crystal, symmetry, case, theory, remark, result
CoNb₃S₆, P6₃22, "Zr_Nb (site 1 of 2), substituted fraction x = 1/12", BEEF-vdW, "doubtful: a missing or small moment may come from starting with too little spin, or none", DOS near EF (about ±0.4 eV) 0.501 states/eV per atom
Ta₄NiP, P4/mcc, -, rMS-RPBEl, doubtful: it includes the strain energy of another functional's geometry, ΔEf -0.47 eV per atom
Cu₂SiSe₄, I4̄2m, "Cu_Si[0], 35 atoms/cell", HISS, -, DOS near EF (about ±0.4 eV) 0.568 states/eV per atom
Pd₂BiO₄, P1̄, "Pb_Bi, substituted fraction x = 1/4", r2SCAN, -, length of lattice vector a 5.671 Å; lattice parameter b 6.044 Å; lattice parameter c 6.490 Å; average nearest-neighbor distance at the 7-coordinate dopant site 2.563 Å; volumetric strain based on volume per atom -0.008 %